Calculated properties

MACE-MPA-0 (machine-learned potential) gives Au2RbPSe4 (#23) (remark: without LO-TO splitting) a top zone-centre optical mode of 349 cm⁻¹.
r2SCAN gives ordered In0.5Ga0.25Al0.25Se (#5) an E_f of -0.6 eV per atom.
PET-MAD-S 1.6 (machine-learned potential) gives GeNbSi2C3Sn (#8) (using the GePbSi2C3Sn cell parameters) a lowest zone-centre optic mode frequency (negative when imaginary) of 126.5 cm⁻¹.
PBEsol predicts that CaGeF6 (#225) has a Hill shear modulus of 26.05 GPa, an isotropic Young's modulus in the Voigt–Reuss–Hill (VRH) scheme of 68.68 GPa, a ΔE relative to R-3 of 2.47 meV atom⁻¹ and a Poisson's ratio (Voigt–Reuss–Hill average) of 0.318.
r2SCAN predicts that Sn3Ir3Ru3InMg2 (#44) has a density ρ of 12.20 g/cm^3, a mean NN distance of 2.718 Å, a cell length a of 4.476 Å, a unit-cell edge length b of 13.44 Å, a lattice constant c of 6.334 Å and a mean bond length at the Mg site for 8-fold coordination of 2.747 Å.
rVV10 gives Bi2AsPSe8 (#1) a lowest zone-centre optic mode frequency (negative when imaginary) of 32.97 cm⁻¹.
LDA gives CdLaYAl (F-43m) (on the lattice of MgLaYAl) a theoretical electronic band gap of 0.0 eV.
HISS gives RhZnScO4 (#74) (under biaxial strain of +1.5% in the (100) plane) a theoretical minimum direct energy gap of 3.657 eV.
PBEsol gives AgPF4 (#123) an E_f of -1.3 eV per atom.
HSE06 gives Nb2Ag (Fmmm) an E_f of 0.1 eV per atom.
PBEsol gives ordered Sc0.5In0.25Al0.25N (#65) a reciprocal of the direction-averaged inverse hole effective mass of 0.301 m_0, a Hill shear modulus of 144.7 GPa, an isotropic Young's modulus in the Voigt–Reuss–Hill (VRH) scheme of 352.9 GPa, a Poisson's ratio (Voigt–Reuss–Hill average) of 0.219 and a polycrystalline longitudinal sound velocity of 8.536 km/s.
PET-OMAD-S+D3(BJ) (machine-learned potential) gives ordered Zn0.25Cd0.25Hg0.5Te (#111) (remark: without LO-TO splitting) a top zone-centre optical mode of 181 cm⁻¹.
N12 predicts that CaRbH2F (#123) (+0.8% strain applied along the [100] axis) (remark: without LO-TO splitting) has a top zone-centre optical mode of 1101 cm⁻¹.
r2SCAN+D3(BJ) gives NaScBi2O6 (R3) (+1.5% biaxial strain in the (0001) plane) (remark: doubtful) a mean clamped-ion dielectric constant of 6.023 and an isotropically averaged refractive index n(λ → ∞) of 2.454.
HSE06 gives AgK3O2 (#72) a theoretical electronic band gap of 3.1 eV.
r2SCAN predicts that TiAg2MgS4 (#82) has an E_f of -1.0 eV per atom.